Calculated properties

Within ωB97M-V//r2SCAN+rVV10, trimethylamine adsorbed on SiOCH, modeled as methylated amorphous SiO$_{2}$ with 2.8 Si-CH$_{3}$ and 1.4 OH per nm² (1.45 nm² cell) (remark: not checked against measurements; one patch of a glass that a learned potential made; the slab may have a lower form) is found to have a molecular adsorption energy (negative if bound) of -0.76 eV.